Computed values

crystal & space group & case & theory & remark & result \\
\hline
BiBr$_{6}$InNa$_{2}$ & R3 & - & GGA-PBEsol & - & directional harmonic mean hole mass ⟨1/m$_{h}$*⟩⁻¹ 0.650 m₀; G$_{H}$ 4.90 GPa; Hill-averaged Young's modulus 13.41 GPa; C11 22.33 GPa; C12 14.25 GPa \\
Au2AsPO8 & P-4 & - & TM & - & directional harmonic mean hole mass ⟨1/m$_{h}$*⟩⁻¹ 3.116 m₀ \\
GeMgPb$_{2}$S$_{4}$ & Pmm2 & - & r²SCAN & doubtful & directional harmonic mean hole mass ⟨1/m$_{h}$*⟩⁻¹ 0.139 m₀ \\
Cu$_{2}$Ga$_{2}$S$_{5}$Zn & Cm & - & GGA-PBEsol & - & directional harmonic mean hole mass ⟨1/m$_{h}$*⟩⁻¹ 0.665 m₀ \\
BiI$_{6}$InRb$_{2}$ & R3 & - & r²SCAN & - & directional harmonic mean hole mass ⟨1/m$_{h}$*⟩⁻¹ 0.169 m₀ \\
XeC2O4F2 & C2/m & -1.5% biaxial strain in the (100) plane & r2SCAN+D3(BJ) & doubtful & directional harmonic mean hole mass ⟨1/m$_{h}$*⟩⁻¹ 5.482 m₀ \\
C10H5ClSe3 & P-1 & - & rVV10 & - & directional harmonic mean hole mass ⟨1/m$_{h}$*⟩⁻¹ 1.613 m₀ \\
GaO$_{8}$Pb$_{4}$Ta & Cmmm & - & r²SCAN & - & directional harmonic mean hole mass ⟨1/m$_{h}$*⟩⁻¹ 0.554 m₀; median optical transition energy 6.000 eV \\